rhombohedral AgIrS2 (R-3m) by PET-OMat-S (machine-learned potential) => isotropic shear modulus μ (Hill approximation) 22.74 GPa, aggregate Young's modulus Y (VRH) 63.26 GPa, C11 142.7 GPa, C12 56.60 GPa, C13 67.09 GPa, C33 222.1 GPa
orthorhombic Cs3KH3Br (Pmmm) by DFT-PBEsol => isotropic shear modulus μ (Hill approximation) 6.94 GPa, aggregate Young's modulus Y (VRH) 17.38 GPa, largest normal-mode wavenumber at the simulation cell's Brillouin-zone center 666.7 1/cm, Voigt-Reuss-Hill Poisson ratio ν_VRH 0.252, v_L (polycrystal) 2.593 km s⁻¹, transverse sound velocity v_t of the polycrystalline aggregate 1.493 km s⁻¹
trigonal Ga6Se5S (P3m1) by PET-OMAD-S+D3(BJ) (machine-learned potential) => isotropic shear modulus μ (Hill approximation) 23.56 GPa, aggregate Young's modulus Y (VRH) 58.93 GPa, C11 100.6 GPa, C12 30.02 GPa, C13 15.09 GPa, C33 54.02 GPa
tetragonal Ta6Mn4CoPd (I4/mmm) by PET-OMat-S (machine-learned potential) => isotropic shear modulus μ (Hill approximation) 67.79 GPa, aggregate Young's modulus Y (VRH) 184.2 GPa, C11 307.1 GPa, C12 176.1 GPa, C13 182.2 GPa, C33 265.5 GPa
tetragonal Mg2Hg2ZnS5 (I-4m2) by MACE-MPA-0 (machine-learned potential) => isotropic shear modulus μ (Hill approximation) 19.52 GPa, aggregate Young's modulus Y (VRH) 52.36 GPa, C11 88.85 GPa, C12 26.94 GPa, C13 48.04 GPa, C33 71.37 GPa
trigonal Sn2GeS3Se3 (P3m1) by PET-OMat-S+D3(BJ) (machine-learned potential) => isotropic shear modulus μ (Hill approximation) 18.28 GPa, aggregate Young's modulus Y (VRH) 47.20 GPa, C11 112.3 GPa, C12 43.82 GPa, C13 18.10 GPa, C33 31.39 GPa
tetragonal CaPt2Sn (P4/mmm) by PET-OMat-S (machine-learned potential) => isotropic shear modulus μ (Hill approximation) 25.26 GPa, aggregate Young's modulus Y (VRH) 70.11 GPa, C11 146.5 GPa, C12 71.81 GPa, C13 92.61 GPa, C33 131.7 GPa
ZnHfN2 (I-42d) by DFT-PBEsol => isotropic shear modulus μ (Hill approximation) 47.41 GPa, aggregate Young's modulus Y (VRH) 128.9 GPa, C11 179.5 GPa, C12 131.7 GPa, C13 136.8 GPa
K5AuCl4 (C2/m) by PET-OMAD-S (machine-learned potential) => isotropic shear modulus μ (Hill approximation) 8.29 GPa, aggregate Young's modulus Y (VRH) 21.09 GPa, Voigt-Reuss-Hill Poisson ratio ν_VRH 0.272, v_L (polycrystal) 3.073 km s⁻¹, transverse sound velocity v_t of the polycrystalline aggregate 1.720 km s⁻¹, Debye temperature (elastic) 180.2 K
trigonal SrMgRh2Ge2 (P-3m1) by PET-OMat-S (machine-learned potential) => isotropic shear modulus μ (Hill approximation) 43.21 GPa, aggregate Young's modulus Y (VRH) 108.7 GPa, C11 167.1 GPa, C12 62.29 GPa, C13 32.85 GPa, C33 107.2 GPa
trigonal Ni9InSb2 (P-3m1) by PET-OMat-S (machine-learned potential) => isotropic shear modulus μ (Hill approximation) 70.34 GPa, aggregate Young's modulus Y (VRH) 184.9 GPa, largest normal-mode wavenumber at the simulation cell's Brillouin-zone center 257.8 1/cm, ΔE_mix vs. Pm-3m Ni3In and Pm-3m Ni3Sb -22.98 meV atom⁻¹, Voigt-Reuss-Hill Poisson ratio ν_VRH 0.314, v_L (polycrystal) 5.220 km s⁻¹
tetragonal BaRuAs (P4/nmm) by MACE-MPA-0 (machine-learned potential) => isotropic shear modulus μ (Hill approximation) 12.52 GPa, aggregate Young's modulus Y (VRH) 32.80 GPa, C11 91.47 GPa, C12 23.04 GPa, C13 9.36 GPa, C33 31.15 GPa
monoclinic Na2Hf2O5 (C2/m) by DFT-PBEsol => isotropic shear modulus μ (Hill approximation) 21.77 GPa, aggregate Young's modulus Y (VRH) 56.49 GPa, Voigt-Reuss-Hill Poisson ratio ν_VRH 0.297, v_L (polycrystal) 3.735 km s⁻¹, transverse sound velocity v_t of the polycrystalline aggregate 2.006 km s⁻¹
orthorhombic barium diazide (Fddd) by DFT-PBEsol => isotropic shear modulus μ (Hill approximation) 11.86 GPa, aggregate Young's modulus Y (VRH) 31.80 GPa, Voigt-Reuss-Hill Poisson ratio ν_VRH 0.340, v_L (polycrystal) 3.966 km s⁻¹, transverse sound velocity v_t of the polycrystalline aggregate 1.952 km s⁻¹
cubic Cu7Ga (Fm-3m) by DFT-PBEsol => isotropic shear modulus μ (Hill approximation) 61.77 GPa, aggregate Young's modulus Y (VRH) 164.2 GPa, C11 204.0 GPa, C12 138.5 GPa, C44 94.28 GPa, Voigt-Reuss-Hill Poisson ratio ν_VRH 0.329
tetragonal V2RuNiSn2 (I-42d) by DFT-PBEsol => isotropic shear modulus μ (Hill approximation) 51.98 GPa, aggregate Young's modulus Y (VRH) 140.6 GPa, C11 239.2 GPa, C12 119.8 GPa, C13 117.4 GPa
rhombohedral Pd3Sn2S2 (R-3m) by PET-OMat-S (machine-learned potential) => isotropic shear modulus μ (Hill approximation) 26.99 GPa, aggregate Young's modulus Y (VRH) 71.41 GPa, C11 88.04 GPa, C12 45.05 GPa, C13 54.61 GPa, C33 138.4 GPa
rhombohedral MnMoF6 (R-3) by PET-OMat-S (machine-learned potential) => isotropic shear modulus μ (Hill approximation) 12.31 GPa, aggregate Young's modulus Y (VRH) 28.50 GPa, C11 30.28 GPa, C12 -7.25 GPa, C13 14.86 GPa, C33 44.23 GPa
SrMg2Si2 (I4/mmm) by SevenNet-l3i5 (machine-learned potential) => isotropic shear modulus μ (Hill approximation) 21.48 GPa, aggregate Young's modulus Y (VRH) 56.23 GPa, C11 72.45 GPa, C12 27.84 GPa, C13 39.63 GPa, C33 88.12 GPa
rhombohedral KLi2As (R3m) by PET-OMat-S (machine-learned potential) => isotropic shear modulus μ (Hill approximation) 11.35 GPa, aggregate Young's modulus Y (VRH) 28.47 GPa, C11 65.92 GPa, C12 8.83 GPa, C13 -0.88 GPa, C33 37.45 GPa
triclinic LuAlBr5Cl (P1) by PET-OMat-S+D3(BJ) (machine-learned potential) => isotropic shear modulus μ (Hill approximation) 8.14 GPa, aggregate Young's modulus Y (VRH) 20.83 GPa, largest normal-mode wavenumber at the simulation cell's Brillouin-zone center 320.2 1/cm, ΔE_mix vs. C2 LuAlCl6 and C2 LuAlBr6 0.766 meV atom⁻¹, Voigt-Reuss-Hill Poisson ratio ν_VRH 0.279
tetragonal ZrAg5Ga (P4/mmm) by SevenNet-0 (machine-learned potential) => isotropic shear modulus μ (Hill approximation) 16.43 GPa, aggregate Young's modulus Y (VRH) 46.33 GPa, C11 97.28 GPa, C12 82.25 GPa, C13 77.43 GPa, C33 100.2 GPa
trigonal Al3As2Sb (P3m1) by PET-OMat-S (machine-learned potential) => isotropic shear modulus μ (Hill approximation) 34.33 GPa, aggregate Young's modulus Y (VRH) 86.22 GPa, C11 108.3 GPa, C12 34.65 GPa, C13 30.09 GPa, C33 123.4 GPa
rhombohedral Ga3Al2P2Sb3 (R3m) by DFT-PBEsol => isotropic shear modulus μ (Hill approximation) 36.16 GPa, aggregate Young's modulus Y (VRH) 91.12 GPa, C11 117.9 GPa, C12 39.21 GPa, C13 31.90 GPa, C33 127.2 GPa
orthorhombic SrCuInS3 (Cmcm) by MACE-MPA-0 (machine-learned potential) => isotropic shear modulus μ (Hill approximation) 13.19 GPa, aggregate Young's modulus Y (VRH) 36.41 GPa, Voigt-Reuss-Hill Poisson ratio ν_VRH 0.380, v_L (polycrystal) 3.799 km s⁻¹, transverse sound velocity v_t of the polycrystalline aggregate 1.672 km s⁻¹, Debye temperature (elastic) 202.9 K
NbIrSn (F-43m) by PET-OMAD-S (machine-learned potential) => isotropic shear modulus μ (Hill approximation) 60.62 GPa, aggregate Young's modulus Y (VRH) 163.4 GPa, C11 255.4 GPa, C12 141.6 GPa, C44 63.22 GPa, Voigt-Reuss-Hill Poisson ratio ν_VRH 0.348
orthorhombic osmium tetraphosphide (C2221) by SevenNet-0 (machine-learned potential) => isotropic shear modulus μ (Hill approximation) 35.00 GPa, aggregate Young's modulus Y (VRH) 97.79 GPa, Voigt-Reuss-Hill Poisson ratio ν_VRH 0.397, v_L (polycrystal) 5.562 km s⁻¹, transverse sound velocity v_t of the polycrystalline aggregate 2.300 km s⁻¹, Debye temperature (elastic) 309.0 K
trigonal RuCoNiAl3 (P3m1) by PET-OMat-S (machine-learned potential) => isotropic shear modulus μ (Hill approximation) 87.64 GPa, aggregate Young's modulus Y (VRH) 225.9 GPa, C11 317.7 GPa, C12 118.2 GPa, C13 96.53 GPa, C33 348.6 GPa
rhombohedral CdGa4Sb4S (R3m) by PET-OMAD-S (machine-learned potential) => isotropic shear modulus μ (Hill approximation) 24.34 GPa, aggregate Young's modulus Y (VRH) 62.68 GPa, C11 87.56 GPa, C12 32.09 GPa, C13 27.17 GPa, C33 94.26 GPa
FeCoAl2 (Fm-3m), at 10 GPa by PET-OMAD-S (machine-learned potential) => isotropic shear modulus μ (Hill approximation) 135.6 GPa, aggregate Young's modulus Y (VRH) 339.5 GPa, C11 357.4 GPa, C12 163.5 GPa, C44 169.7 GPa, Voigt-Reuss-Hill Poisson ratio ν_VRH 0.252
monoclinic Cd4BrCl7 (Pm) by PET-OMAD-S+D3(BJ) (machine-learned potential) => isotropic shear modulus μ (Hill approximation) 11.86 GPa, aggregate Young's modulus Y (VRH) 30.72 GPa, largest normal-mode wavenumber at the simulation cell's Brillouin-zone center 239.2 1/cm, ΔE_mix vs. R-3m CdBr2 and R-3m CdCl2 1.563 meV atom⁻¹, Voigt-Reuss-Hill Poisson ratio ν_VRH 0.295
tetragonal HfRhCuSi2 (I-4m2) by PET-OMat-S (machine-learned potential) => isotropic shear modulus μ (Hill approximation) 61.17 GPa, aggregate Young's modulus Y (VRH) 163.8 GPa, C11 203.6 GPa, C12 144.8 GPa, C13 140.8 GPa, C33 285.6 GPa